DFT results

At the strained cells' levels (r2SCAN, without spin-orbit coupling) level, silicon sesquitelluride (Si₂Te₃) (space group C2) (temperature: 600, bands: hse06, carriers: electrons, doping: 19) shows a CBM deformation potential E_def of 1.2 eV. At the DFT-HSE06 level, Ru₂Al₄Si (ruthenium aluminum silicide) (space group Pnma) shows a calculated energy band gap of 0.0 eV. At the DFT-r2SCAN level, Os₃H (osmium hydride) (space group R3̄c) shows a G of 239 GPa and a modulus of elasticity in tension of 599 GPa. According to DFT-r2SCAN, the AlAs₄GaHgSi(021) surface (space group P222) has a surface energy σ of 0.7 J m-2. At the DFT-HSE06 level, Mg4AuV3O12 (space group I-42d) shows a formation energy of -2.4 eV per atom. According to DFT-r2SCAN, Ag₂Al₃Be₄NaO₁₀ (space group R3̄m) has a G of 86 GPa and a modulus of elasticity in tension of 224 GPa. At the DFT-HSE06 level, B2AsP (space group Pmn21) shows a calculated energy band gap of 1.8 eV. According to r2SCAN+U+rVV10, hafnium vanadate (HfV₂O₇) (space group R3̄) has an ε(0) of 14.